Simulation summary

1. HfSiTe [P4/nmm]: DFT (r2SCAN) bulk elastic modulus 41 GPa
2. Se16O31 [P1]: r²SCAN+rVV10 bulk elastic modulus 31 GPa
3. Ag2MgGeS4 [I-4]: DFT (r2SCAN) bulk elastic modulus 60 GPa
4. Ga9Ge2SiBiAs5 [C2]: DFT (r2SCAN) bulk elastic modulus 63 GPa
5. ordered Sr0.5Ca0.5UO4 [C2/m]: DFT (r2SCAN) bulk elastic modulus 150 GPa
6. LiInSeS [C2/m]: r²SCAN+rVV10 bulk elastic modulus 28 GPa
7. Ca3Cd2O5 [C2/m]: r²SCAN+rVV10 bulk elastic modulus 132 GPa
8. Zr3TiC2N2 [R-3m]: DFT (r2SCAN) bulk elastic modulus 249 GPa
9. Co3CuGa4 [Im-3m]: r²SCAN+D3 bulk elastic modulus 173 GPa
10. β-Mo2N: DFT (r2SCAN) bulk elastic modulus 319 GPa; vs measured: Mo2N (phase not stated): bulk modulus 301 GPa
11. Fe18CoGa4Te4 [P4/mmm]: DFT (r2SCAN) bulk elastic modulus 103 GPa
12. Sc2Si [Pnma]: DFT (r2SCAN) bulk elastic modulus 80 GPa
13. Pt4In [P4/mmm]: DFT (r2SCAN) bulk elastic modulus 228 GPa
14. VSiO3 [R-3]: r²SCAN+U bulk elastic modulus 228 GPa
15. BiTi8O7 [Cmmm]: DFT (r2SCAN) bulk elastic modulus 165 GPa
16. SrCa2GeS4 [Pm]: DFT (r2SCAN) bulk elastic modulus 50 GPa
17. Sc2TiTa2S [P4/nmm]: DFT-PBEsol bulk elastic modulus 100 GPa
18. LaPd15Bi4 [P4/mmm]: DFT (r2SCAN) bulk elastic modulus 135 GPa
19. η-phase (Nb3Ni2Si): DFT (r2SCAN) bulk elastic modulus 199 GPa
20. Sc5Os4Ga [Cmmm]: DFT (r2SCAN) bulk elastic modulus 155 GPa
21. Pd5Cu2Ge [Pbam]: DFT (r2SCAN) bulk elastic modulus 173 GPa
22. Ca3(AsO4)2 [R-3c]: DFT (r2SCAN) bulk elastic modulus 91 GPa
23. Tm4MgC2S2Br2 [P-3m1]: r²SCAN+rVV10 bulk elastic modulus 61 GPa
24. Na3Ti14N18 [P-31m]: DFT (r2SCAN) bulk elastic modulus 174 GPa